Simulation summary

Compound	Symmetry	Case	experiment	Theory	Remark	Result
ordered Ba1.5Sr0.5BiInS5	Cm	-	-	DFT-r2SCAN	-	mean electronic dielectric constant ε∞ 6.209; static refractive index n(0) averaged over directions 2.492
CaAl2Si2O8	P-3	-	CaAl2Si2O8 (anorthite, P-1): refractive index 1.59 (at 589 nm, average index), size of the birefringence 0.013 (single crystal, at 589 nm)	DFT (LDA)	-	mean electronic dielectric constant ε∞ 2.669; static refractive index n(0) averaged over directions 1.634; refractive index difference ne − no 0.009
ordered KInSi0.5Ge1.5O6	P1	-	-	DFT-PBEsol	-	mean electronic dielectric constant ε∞ 3.483; static refractive index n(0) averaged over directions 1.866
Fr3HBr2	P-3m1	-	-	DFT-PBEsol	-	mean electronic dielectric constant ε∞ 2.986; static refractive index n(0) averaged over directions 1.728; refractive index difference ne − no 0.010
Ba2Y2Ag2S4TeSe	Amm2	-	-	r²SCAN+D3(BJ)-ATM	-	mean electronic dielectric constant ε∞ 6.033; static refractive index n(0) averaged over directions 2.456
Au3VSSe3	R3m	-	-	DFT-PBEsol	doubtful	mean electronic dielectric constant ε∞ 10.14; static refractive index n(0) averaged over directions 3.184
MgZn2In2O6	R3m	+1% biaxial strain in the (11-20) plane	-	DFT-PBEsol	doubtful	mean electronic dielectric constant ε∞ 4.714; static refractive index n(0) averaged over directions 2.171
SbNO	Cc	-	-	DFT-r2SCAN	-	mean electronic dielectric constant ε∞ 3.906; static refractive index n(0) averaged over directions 1.976